Simulation summary

According to HSE06 with spin-orbit coupling, cesium lead trifluoride (CsPbF3) in Amm2, no. 38 has a share of the conduction edge's spins on one axis in HSE06 of 91 %, a spin splitting at the conduction edge in HSE06 of 391 meV, a band gap with spin-orbit coupling in HSE06 of 3.47 eV, a share of the valence edge's spins on one axis in HSE06 of 54 %, a spin splitting at the valence edge in HSE06 of 42 meV and a linear coefficient of the valence edge's spin splitting in HSE06 of 0.52 eV Å.
According to HSE06 with spin-orbit coupling, BiF4H12N3Pb3Te4 in P3m1, no. 156 has a share of the conduction edge's spins on one axis in HSE06 of 50 %, a spin splitting at the conduction edge in HSE06 of 68 meV, a band gap with spin-orbit coupling in HSE06 of 0.08 eV, a share of the valence edge's spins on one axis in HSE06 of 50 %, a spin splitting at the valence edge in HSE06 of 82 meV and a linear coefficient of the valence edge's spin splitting in HSE06 of 2.53 eV Å.